DFT results

We ran RPBE on Ni2Si (Pnma) (remark: not checked against measurements) and found that its Schottky formation energy per f.u. (isolated vacancies) is 2.46 eV, its antisite pair formation energy (non-interacting defects) is 3.05 eV, its Ni Frenkel pair formation energy for well-separated defects is 3.80 eV and its Si Frenkel pair formation energy for well-separated defects is 5.11 eV. When Ta2Si (I4/mcm) is calculated with RPBE (remark: not checked against measurements), the Schottky formation energy per f.u. (isolated vacancies) is 7.38 eV, the antisite pair formation energy (non-interacting defects) is 5.73 eV, the Ta Frenkel pair formation energy for well-separated defects is 10.24 eV and the Si Frenkel pair formation energy for well-separated defects is 7.39 eV. When Al2Lu (Fd-3m) is calculated with GGA-PBEsol (remark: not checked against measurements), the Schottky formation energy per f.u. (isolated vacancies) is 5.23 eV, the antisite pair formation energy (non-interacting defects) is 2.99 eV, the Al Frenkel pair formation energy for well-separated defects is 5.44 eV and the Lu Frenkel pair formation energy for well-separated defects is 7.81 eV. When ScAl (Pm-3m, no. 221) is calculated with GGA-PBEsol (remark: not checked against measurements), the Schottky formation energy per f.u. (isolated vacancies) is 1.87 eV, the antisite pair formation energy (non-interacting defects) is 1.94 eV, the Sc Frenkel pair formation energy for well-separated defects is 4.88 eV and the Al Frenkel pair formation energy for well-separated defects is 4.30 eV. We ran GGA-PBEsol on AuAl2 (purple plague) (Fm-3m, no. 225) (remark: not checked against measurements) and found that its Schottky formation energy per f.u. (isolated vacancies) is 5.18 eV, its antisite pair formation energy (non-interacting defects) is 2.67 eV, its Au Frenkel pair formation energy for well-separated defects is 3.20 eV and its Al Frenkel pair formation energy for well-separated defects is 2.93 eV. We ran RPBE on Al3Zr (zirconium trialuminide) (Pm-3m, no. 221) (remark: not checked against measurements) and found that its Schottky formation energy per f.u. (isolated vacancies) is 2.21 eV, its antisite pair formation energy (non-interacting defects) is 2.22 eV, its Al Frenkel pair formation energy for well-separated defects is 3.75 eV and its Zr Frenkel pair formation energy for well-separated defects is 3.73 eV. When LaSi2 (lanthanum disilicide) (I41/amd, no. 141) is calculated with RPBE (remark: not checked against measurements), the Schottky formation energy per f.u. (isolated vacancies) is 2.16 eV, the antisite pair formation energy (non-interacting defects) is 6.81 eV, the La Frenkel pair formation energy for well-separated defects is 8.09 eV and the Si Frenkel pair formation energy for well-separated defects is 3.00 eV. When Al2Ti (Cmmm, no. 65) (with b the longer of the a and b axes) is calculated with r²SCAN (remark: not checked against measurements; uses lower magnetic states in which it wasn't relaxed), the Schottky formation energy per f.u. (isolated vacancies) is 5.02 eV, the antisite pair formation energy (non-interacting defects) is 2.33 eV, the Al Frenkel pair formation energy for well-separated defects is 5.66 eV and the Ti Frenkel pair formation energy for well-separated defects is 5.72 eV. When Ni2Al3 (P-3m1, no. 164) is calculated with RPBE (remark: not checked against measurements), the Schottky formation energy per f.u. (isolated vacancies) is 9.15 eV, the antisite pair formation energy (non-interacting defects) is 2.79 eV, the Ni Frenkel pair formation energy for well-separated defects is 1.22 eV and the Al Frenkel pair formation energy for well-separated defects is 3.18 eV. When LuSi (lutetium monosilicide) (Cmcm, no. 63) is calculated with RPBE (remark: not checked against measurements), the Schottky formation energy per f.u. (isolated vacancies) is 3.70 eV, the antisite pair formation energy (non-interacting defects) is 6.77 eV, the Lu Frenkel pair formation energy for well-separated defects is 8.56 eV and the Si Frenkel pair formation energy for well-separated defects is 5.02 eV. We ran GGA-PBEsol on Cu3Al (Pmmn, no. 59) (with b the longer of the a and b axes) (remark: not checked against measurements) and found that its Schottky formation energy per f.u. (isolated vacancies) is 4.73 eV, its antisite pair formation energy (non-interacting defects) is 0.77 eV, its Cu Frenkel pair formation energy for well-separated defects is 4.25 eV and its Al Frenkel pair formation energy for well-separated defects is 5.47 eV. When ZrSi (zirconium monosilicide) (Cmcm, no. 63) is calculated with GGA-PBEsol (remark: not checked against measurements), the Schottky formation energy per f.u. (isolated vacancies) is 4.88 eV, the antisite pair formation energy (non-interacting defects) is 8.11 eV, the Zr Frenkel pair formation energy for well-separated defects is 11.36 eV and the Si Frenkel pair formation energy for well-separated defects is 6.87 eV. When NiAl (nickel monoaluminide) (Pm-3m, no. 221) is calculated with GGA-PBEsol (remark: not checked against measurements), the Schottky formation energy per f.u. (isolated vacancies) is 2.52 eV, the antisite pair formation energy (non-interacting defects) is 2.79 eV, the Ni Frenkel pair formation energy for well-separated defects is 4.55 eV and the Al Frenkel pair formation energy for well-separated defects is 7.52 eV. We ran RPBE on Al2Y (Fd-3m, no. 227) (remark: not checked against measurements) and found that its Schottky formation energy per f.u. (isolated vacancies) is 4.65 eV, its antisite pair formation energy (non-interacting defects) is 3.35 eV, its Al Frenkel pair formation energy for well-separated defects is 5.11 eV and its Y Frenkel pair formation energy for well-separated defects is 7.60 eV. We ran GGA-PBEsol on Mo5Si3 (pentamolybdenum trisilicide) (I4/mcm, no. 140) (remark: not checked against measurements) and found that its Schottky formation energy per f.u. (isolated vacancies) is 10.81 eV, its antisite pair formation energy (non-interacting defects) is 2.70 eV, its Mo Frenkel pair formation energy for well-separated defects is 7.35 eV and its Si Frenkel pair formation energy for well-separated defects is 6.42 eV. We ran GGA-PBEsol on YSi (yttrium monosilicide) (Cmcm, no. 63) (remark: not checked against measurements) and found that its Schottky formation energy per f.u. (isolated vacancies) is 4.56 eV, its antisite pair formation energy (non-interacting defects) is 7.21 eV, its Y Frenkel pair formation energy for well-separated defects is 8.43 eV and its Si Frenkel pair formation energy for well-separated defects is 5.16 eV.